r²SCAN predicts that AgCuSn (space group No. 216) (same cell size and shape as AgCuAl) has an electron-phonon coupling constant λ of 0.279 and an electrons' mean free path at 300 K of 20.57 nm.
PBEsol predicts that InAlN$_2$ (space group No. 166) (+1% (0001) biaxial strain) has a transverse speed of sound in a polycrystal of 4.373 km/s and an elastic Debye temperature of 657.1 K.